| Crystal | Symmetry | System | Theory | Typical Cl–Cl nearest-neighbor distance [Å] | Typical nearest-neighbor distance from Cl to Ru [Å] | Typical nearest-neighbor distance from Cl to Al [Å] | Typical Ru–Ru nearest-neighbor distance [Å] | Typical nearest-neighbor distance from Ru to Al [Å] | Typical Al–Al nearest-neighbor distance [Å] |
|---|---|---|---|---|---|---|---|---|---|
| Ru2Al3 | I4/mmm | randomly placed Cl atoms on Al sites, 6.0 per 100 lattice sites, or 10% of the Al sites | PBEsol | 3.19 | 2.32 | 2.68 | 3.02 | 2.50 | 2.69 |